crystal	symmetry	case	method	remark	base-10 logarithm of the mass-action constant for pair formation at 100 °C (dilute solution, concentrations per host atom)	base-10 logarithm of the mass-action constant for pair formation at 400 °C (dilute solution, concentrations per host atom)
molybdenum	No. 229	interstitial O paired with Ru substituting for Mo, 108-atom host supercell	r²SCAN	not checked against measurements; the interaction reaches far, so further shells and periodic images may matter; only an order of magnitude, with no vibrational entropy	4.0	2.8